- Lu₄Ir₂AgAuC₂ in I4/mmm, tetragonal, +1.12% shear, axes [100] and [001]: MACE-MPA-0 (machine-learned potential) energy relative to the unstrained cell 0.256 meV/atom, shear stress 0.404 GPa
- Ag₂AlBS₄ in I-4, tetragonal, (001) in-plane biaxial strain of -1.5%: DFT (PBEsol) energy relative to the unstrained cell 2.284 meV/atom, mean in-plane stress, positive in tension -1.371 GPa